First-principles data

r2SCAN on HSE06 geometries run on hafnia in Pca2_1, no. 29, V_{O}-Ti_{Hf} complex, charge -2, spin 1, on the O site with 4 Hf at a mean 2.18 Å, about C1 symmetry, nucleus: O with 2 Hf at 2.04 Å and 1 Ti at 2.19 Å, 2.19 Å from the atom with the most spin (remark: the electron may be partly the host's own) finished: Voronoi spin population of the atom = 0.025 electrons
DD-PBE0 on HSE06 geometries run on zinc blende silicon carbide, point defect Co_{Si}, 3C polytype, charge 0, spin 1/2, about Cs symmetry, nucleus: Si with 4 C at 1.88 to 1.90 Å, 3.08 Å from the atom with the most spin, mean of 2 alike, the higher in isotropic coupling's size of 2 such finished: Voronoi spin population of the atom = 0.001 electrons
HSE06 run on ordered Hf0.5Zr0.5O2 in Pc, no. 7, Y_{Zr}-F_{O} complex, polar orthorhombic phase, Hf and Zr in alternate (001) planes, charge -1, spin 1/2, on the O site with 1 Hf and 2 Zr at a mean 2.11 Å, about C1 symmetry, nucleus: Zr with 6 O at 2.11 to 2.40 Å and 1 F at 2.19 Å, with the most spin (remark: this charge is never the stable one) finished: Voronoi spin population of the atom = 0.474 electrons, spin-up minus spin-down s occupation in the atom's PAW sphere = 0.042 electrons, p-orbital spin population in the atom's PAW sphere = -0.001 electrons, atomic d spin population ρ_d (PAW sphere) = 0.363 electrons, f-projected spin magnetization within the atom's PAW sphere = 0.001 electrons
r2SCAN on HSE06 geometries run on corundum (aluminum oxide), Hf_{Al}-Ca_{Al} complex, charge -1, spin 1/2, about C3 symmetry, nucleus: Hf with 6 O at 2.06 to 2.13 Å, part of the defect and with the most spin finished: Voronoi spin population of the atom = 0.596 electrons
PBEsol on HSE06 geometries run on diamond cubic silicon, Te_{Si}-S_{Si} complex, charge +1, spin 1/2, about Cs symmetry, nucleus: Si with 4 Si at 2.35 to 2.36 Å, 3.85 Å from the atom with the most spin, mean of 2 alike (remark: probably depends on the cell's size; sensitive to the k-mesh) finished: Voronoi spin population of the atom = 0.008 electrons
PBEsol on HSE06 geometries run on HfSiO4 in I41/amd, N on O's site next to Si on Hf's site, charge 0, spin 1/2, about Cs symmetry, nucleus: Si with 3 O at 1.63 to 1.64 Å and 1 N at 1.78 Å, 1.78 Å from the atom with the most spin finished: Voronoi spin population of the atom = 0.013 electrons
DD-PBE0 on HSE06 geometries run on monoclinic ZrO2 in P21/c, Sc on Zr's site next to Ta on Zr's site, charge -1, spin 1/2, about C1 symmetry, nucleus: Zr with 7 O at 2.05 to 2.28 Å, 3.45 Å from the atom with the most spin finished: Voronoi spin population of the atom = 0.013 electrons
r2SCAN on HSE06 geometries run on carbon in Fd-3m, no. 227, point defect S_{C}, charge -1, spin 1/2, about C2v symmetry, nucleus: C with 3 C at 1.52 to 1.53 Å and 1 S at 1.79 Å, 1.79 Å from the atom with the most spin, mean of 2 alike (remark: probably depends on the cell's size) finished: Voronoi spin population of the atom = 0.084 electrons
PBEsol on HSE06 geometries run on cubic gallium(III) phosphide, point defect Sn_{P}, charge 0, spin 1/2, about C1 symmetry, nucleus: P with 4 Ga at 2.34 to 2.37 Å, 3.91 Å from the atom with the most spin finished: Voronoi spin population of the atom = 0.055 electrons
PBEsol on HSE06 geometries run on A-lanthana, point defect Mn_{La}, charge +2, spin 1, about C3v symmetry, nucleus: La with 7 O at 2.32 to 2.85 Å, 3.43 Å from the atom with the most spin, mean of 3 alike finished: Voronoi spin population of the atom = 0.007 electrons
HSE06 run on α-quartz silicon dioxide, Ga_{Si}-Ga_{Si} complex, charge -1, spin 1/2, about C1 symmetry, nucleus: Si with 4 O at 1.59 to 1.62 Å, 3.99 Å from the atom with the most spin finished: Voronoi spin population of the atom = 0.000 electrons